r2SCAN+rVV10 predicts that trigonal potassium hexafluorogermanate has a ρ of 3.61 g/cc, a formation energy ΔEcp relative to the most competing phases of -72 meV/atom and an E_coh per atom of 4.30 eV atom⁻¹. Experimentally, it has a density of 3.32 g/cm³. r²SCAN gives Sc10Zr2Co4N [P-1, triclinic] (NSP calculation) a ρ of 4.57 g/cc, an E_coh per atom of 4.78 eV atom⁻¹ and a total density of states (TDOS) at EF of 0.901 per eV per atom. r2SCAN+rVV10 gives Cs2PbSnBr2Cl4 [P2_1/m, monoclinic] a ρ of 4.41 g/cc and an E_coh per atom of 3.28 eV atom⁻¹. r²SCAN gives KBa3BiZn2Ge3O14 [P2_1, monoclinic] a ρ of 5.09 g/cc, a formation energy ΔEcp relative to the most competing phases of 56 meV/atom and an E_coh per atom of 4.72 eV atom⁻¹. r²SCAN predicts that Cu3Ga [Fm-3m, cubic] has a ρ of 8.91 g/cc, a formation energy ΔEcp relative to the most competing phases of 20 meV/atom, an E_coh per atom of 3.71 eV atom⁻¹ and a total density of states (TDOS) at EF of 0.26 per eV per atom. r²SCAN gives NbV2Si [P4_2/mmc, tetragonal] a ρ of 6.53 g/cc, a formation energy ΔEcp relative to the most competing phases of 146 meV/atom, an E_coh per atom of 5.51 eV atom⁻¹ and a total density of states (TDOS) at EF of 1.04 per eV per atom. r²SCAN gives PdPt4 [R-3m, rhombohedral] a ρ of 19.34 g/cc, a formation energy ΔEcp relative to the most competing phases of 18 meV/atom, an E_coh per atom of 5.37 eV atom⁻¹ and a total density of states (TDOS) at EF of 1.63 per eV per atom. r²SCAN gives NaCu6Ta8O24 [Pm-3, cubic] a ρ of 8.51 g/cc, a formation energy ΔEcp relative to the most competing phases of 48 meV/atom, an E_coh per atom of 6.41 eV atom⁻¹ and a total density of states (TDOS) at EF of 0.30 per eV per atom. r²SCAN predicts that ScZr2S [P4_2/n, tetragonal] has a ρ of 5.59 g/cc, a formation energy ΔEcp relative to the most competing phases of 116 meV/atom, an E_coh per atom of 5.54 eV atom⁻¹ and a total density of states (TDOS) at EF of 0.71 per eV per atom. r2SCAN+rVV10 gives Be18Hf18TiTe18 [Pmm2, orthorhombic] a ρ of 8.41 g/cc, a formation energy ΔEcp relative to the most competing phases of 30 meV/atom, an E_coh per atom of 4.99 eV atom⁻¹ and a total density of states (TDOS) at EF of 0.23 per eV per atom. r2SCAN+U predicts that orthorhombic lithium titanyl phosphate has a ρ of 3.22 g/cc. r²SCAN gives Y3IrPd3 [R-3, rhombohedral] a ρ of 9.04 g/cc, a formation energy ΔEcp relative to the most competing phases of 7 meV/atom, an E_coh per atom of 5.46 eV atom⁻¹ and a total density of states (TDOS) at EF of 0.38 per eV per atom.